DFT results

| Formula | Case | Method | Remark | Lowest resonance frequency of phonon scattering from scattering phase shifts, sharp and broad resonances alike [THz] |
|---|---|---|---|---|
| 4H-SiC | Ba replacing C (Ba<sub>C</sub>), 4H, C(h) site, charge state +2, 2 unpaired electrons | r²SCAN + T-matrix | not checked against measurements; the defect's scattering is probably a little low; a charged defect's resonance can depend on the cell's size; leaves out scattering by the defect's spin or reorientation | 2.8 |